Simulation summary

formula; case; functional; remark; result
Si₀.₅Ge₀.₅(100) (2×1) reconstruction with one F on each atom of the dimers; "etch step (*Si)SiF3 + F(g) → *Si• + SiF4(g) (F• breaking the last Si-Si back bond; once the site has reacted with 2 F2), at a site where one Si atom starts bonded to F at 1.56, F at 1.58, F at 1.59, Si at 2.34 Å, 1.22 nm² cell"; r2SCAN+rVV10; "not checked against measurements; one random arrangement of the alloy"; reaction energy from the separated reactants to the separated products -4.20 eV
corundum (aluminum(III) oxide); Taᵢ defect, charge +1, spin 1, about S6 symmetry, nucleus: Al with 6 O at 1.83 to 1.98 Å, 3.69 Å from the atom with the most spin, mean of 6 alike; DD-PBE0 on HSE06 geometries; -; N↑ − N↓ in the atom's Voronoi cell 0.003 electrons